* 4H-SiC (P63mc), interstitial Ir, 4H polytype, charge +2, spin 1/2, about Cs symmetry, nucleus: Si with 4 C at 1.87 to 1.88 Å, 3.76 Å from the atom with the most spin: HSE06 (remark: this charge is never the stable one; sensitive to the k-mesh; the isotropic part lacks core polarization) smallest-magnitude principal value of the ²⁹Si hyperfine tensor -20.0 MHz, intermediate-magnitude principal value of the ²⁹Si hyperfine tensor -20.2 MHz, ²⁹Si principal hyperfine coupling constant of largest magnitude -27.1 MHz
* diamond cubic Si (Fd-3m), Al on Si's site next to Se on Si's site, charge 0, spin 1/2, about C3v symmetry, nucleus: Si with 4 Si at 2.36 Å, 3.86 Å from the atom with the most spin, mean of 3 alike: HSE06 (remark: probably depends on the cell's size; the isotropic part lacks core polarization) smallest-magnitude principal value of the ²⁹Si hyperfine tensor -11.1 MHz, intermediate-magnitude principal value of the ²⁹Si hyperfine tensor -11.3 MHz, ²⁹Si principal hyperfine coupling constant of largest magnitude -13.2 MHz
* β-Si3N4 (P63/m), Ir on Si's site, charge -2, spin 1/2, about C1 symmetry, nucleus: Si with 4 N at 1.63 to 1.75 Å, 3.16 Å from the atom with the most spin: HSE06 (remark: the ground state is unsure; the isotropic part lacks core polarization) smallest-magnitude principal value of the ²⁹Si hyperfine tensor -6.06 MHz, intermediate-magnitude principal value of the ²⁹Si hyperfine tensor -6.70 MHz, ²⁹Si principal hyperfine coupling constant of largest magnitude -9.52 MHz
* zircon-type hafnium silicate, (F_{O}–V_{O}) defect complex, charge -2, spin 1/2, about Cs symmetry, nucleus: Si with 2 O at 1.75 Å and 1 Hf at 2.51 Å, 2.51 Å from the atom with the most spin: HSE06 (remark: the isotropic part lacks core polarization) smallest-magnitude principal value of the ²⁹Si hyperfine tensor 43.1 MHz, intermediate-magnitude principal value of the ²⁹Si hyperfine tensor 89.3 MHz, ²⁹Si principal hyperfine coupling constant of largest magnitude 102 MHz
* cubic Y2O3 (Ia-3), Si on Y's site next to Zr on Y's site, charge +1, spin 1/2, on the Y site with 6 O at a mean 2.28 Å and the Y site with 6 O at a mean 2.28 Å, about C1 symmetry, nucleus: Si with 4 O at 1.66 to 1.69 Å, part of the defect, 3.84 Å from the atom with the most spin: HSE06 (remark: this charge is never the stable one; the isotropic part lacks core polarization) smallest-magnitude principal value of the ²⁹Si hyperfine tensor -20.8 MHz, intermediate-magnitude principal value of the ²⁹Si hyperfine tensor -21.0 MHz, ²⁹Si principal hyperfine coupling constant of largest magnitude -23.5 MHz